Calculated properties

## Si(100)-(2×1), with one OH and one H on each dimer, and every OH on the same side of the row, after replacing 2.5 OH per nm² by Cl, 1.18 nm² cell
r2SCAN+rVV10 results
broken backbonds per supercell: 0.0

## HCOOH(ads) → COOH(ads) + H(ads) on Ru(0001) at a PhEt precoverage of 1.3 nm⁻², 1.59 nm² cell, PhEt: ethylbenzene
harmonic transition-state theory on RPBE//rev-vdW-DF2 results
remark: any barrier to entering the layer is left out
log10 of the reactive sticking probability at 300 °C, assuming no blocking by the layer: -10.9

## melt-quenched amorphous InGaZnO4 (quench rate 270 K/ps), Zn atom (neighbours O at 1.95, 2.01 and 2.04 Å; H at 1.59 Å; nearest metal Zn at 2.71 Å; 1.59 Å from the defect) at interstitial H (charge -1; as H on metal; nearest metals Zn at 1.6 Å, Zn at 2.0 Å, In at 2.7 Å, Ga at 2.8 Å and Zn at 3.1 Å)
r²SCAN results
remark: such values missed their lab check; a learned potential made the glass; usually not the lowest form at this charge; includes a lasting rearrangement of the glass
⁶⁷Zn NQCC (C_Q): -21.2 MHz
quadrupolar asymmetry: 0.65

## (Al, Ta) co-doped rutile TiO2 with 1 Al and 1 Ta on Ti sites in 8 formula units, most energetically favorable configuration examined, (101) film epitaxially constrained to the IrO2 lattice, symmetry P1
GGA-PBEsol results
remark: not checked against measurements; for one orientation of the dopants
elastic strain energy relative to the stress-free state: 11.4 meV per formula unit
mean biaxial stress (negative if compressive): -3.6 GPa
in-plane strain εa imposed through the basal lattice constant (tensile > 0): -2.61 %
in-plane film strain due to the mismatch in c (positive if tensile): 6.96 %

## one Pd atom on free-standing graphene with a single C vacancy under 4% biaxial tensile strain
rev-vdW-DF2 on r2SCAN+rVV10 geometries results
remark: the same calculation in r2SCAN+rVV10 missed its lab check; the saddle is unconfirmed
transition-state energy for penetration relative to the free atom: -4.55 eV
saddle-point energy for permeation through the sheet, relative to an adatom on the pristine sheet: -3.00 eV

## *MoO(CH3)Cl2 → *Mo(CH3)Cl2 + *O over Mo(110)
harmonic transition-state theory on optB88-vdW//rev-vdW-DF2 results
remark: the same calculation in rev-vdW-DF2 missed its lab check on barriers; a bond is so stretched that an adsorbate may be little more than its pieces; an earlier saddle may be higher; further bonds break past the saddle
log10(kf/s⁻¹) at 200 °C: 11.9
log10(kf/s⁻¹) at 300 °C: 12.1
log10(kf/s⁻¹) at 400 °C: 12.2

## alpha-quartz silica (P3_221, no. 154), Sn_Si-Va_O associate, charge -1, spin 1/2, about C1 symmetry, nucleus: O with 2 Si at 1.61 to 1.62 Å, 3.35 Å from the atom with the most spin
DD-PBE0 on HSE06 geometries results
¹⁷O isotropic hyperfine coupling constant: -15.6 MHz
anisotropic part b of the ¹⁷O hyperfine interaction (A∥ = a_iso + 2b): -1.45 MHz
eQV_zz/h at the ¹⁷O nucleus: -5.69 MHz
∫(ρ↑ − ρ↓) dV over the atom's Voronoi cell: 0.028 electrons

## monoclinic hafnium oxide, Li_Hf, total spin moment of 3 μB in the +2 charge state and 2 μB in the +1 charge state
HISS results
remark: the same atoms are lower as another defect; the spin is unsure; from an extrapolated curve; such values missed their lab check
structural relaxation energy of the q = +2 state from the atomic positions of the q = +1 state: 1.33 eV
electron–phonon coupling strength (Huang–Rhys factor) in charge state +2, from the geometry of charge state +1: 42

## GaN, layered hexagonal, buckling suppressed by constraint, B dopant on 4.17% of cation sites, σ = 0, single SQS configuration, Ga46B2N48
GGA-PBEsol results
remark: the same calculation in HSE06 missed its lab check
calculated band gap Eg (counting any defect levels): 1.62 eV

## N2H4* dissociation to 2 NH2* on Ir(111)
harmonic transition-state theory on rev-vdW-DF2 results
remark: this method missed its lab check on barriers
log10(kf/s⁻¹) at 200 °C: 11.1
log10(kf/s⁻¹) at 300 °C: 11.4
log10(kf/s⁻¹) at 400 °C: 11.6
log10(k_rev/s⁻¹) at 300 °C, per site at unit coverages: 1.1
log10 of the reactive uptake coefficient per gas-surface collision at T = 300 °C: 0.0

## bare (111)-oriented rhodium surface, Cl atom (bonded to 3 Rh of the surface) of reacted SiMe3Cl (split into C2H6Si (on Rh), CH3 (on Rh) and Cl (on Rh)), adsorption density 1.01 nm⁻²
RPBE ΔSCF on r2SCAN+rVV10 geometries results
remark: not checked against measurements; other products may be lower
core-level Cl 2p3/2 binding-energy shift (relative to Cl bonded to Si in gaseous SiMe3Cl, after adding the adsorbate-free surface's work function): -1.66 eV

## bare α-Al2O3(0001), C atom (in C5H7O2; bonded to 3 H and C; one of 2 alike) of reacted acetylacetone (enol) (split into C5H7O2 (on Al) and H (on O)), coverage 0.73 per nm²
HSE06 ΔSCF on r2SCAN+rVV10 geometries results
remark: other products may be lower
binding energy Eb of the carbon 1s level with respect to the vacuum level of the surface without adsorbates (calibrated to one measured line): 290.40 eV

## decomposition of a surface-bound C6 chain to 2 CCC adsorbates on silicon-terminated NiSi2(111), chain-C6: a chain of bare carbon atoms
harmonic transition-state theory on RPBE//rev-vdW-DF2 results
remark: the surface itself rearranges; a much lower path may exist
log10(kf/s⁻¹) at 200 °C: -7.5
log10(kf/s⁻¹) at 300 °C: -3.5
log10(kf/s⁻¹) at 400 °C: -0.8

## ZrO2:Er (6.25 cat%) in the monoclinic P21/c phase with compensating V_O on 1.56% of sites, σ = 0, single SQS configuration, Zr30Er2O63
r²SCAN results
remark: not checked against measurements
E − E_Pca2_1: -43.5 meV per formula unit

## molybdenum disulfide (MoS2), primary S recoil, 2H form, struck atom bound to 3 molybdenum atoms, supercell of 150 atoms at 0 K on the r2SCAN+rVV10 lattice, initial momentum approx. 3° off [000-1] and 128° off the direction toward a bonded neighbour, its line passing 0.2 Å from the Mo site 4.7 Å further on
r2SCAN molecular dynamics results
peak displacement of the struck atom (17.2 eV recoil): 2.91 Å
peak displacement of the struck atom (20.6 eV recoil): 3.02 Å
peak displacement of the struck atom (24.8 eV recoil): 3.12 Å

## scission of surface-bound CHCHCHC into surface-bound C2H2 and CHC on the Al/Rh termination of RhAl(110)
harmonic transition-state theory on r2SCAN+rVV10//rev-vdW-DF2 results
remark: the same calculation in rev-vdW-DF2 missed its lab check on barriers; a much lower path may exist
log10(kf/s⁻¹) at 200 °C: -0.4
log10(kf/s⁻¹) at 300 °C: 1.9
log10(kf/s⁻¹) at 400 °C: 3.6
log10(k_rev/s⁻¹) at 300 °C, per site at unit coverages: -1.2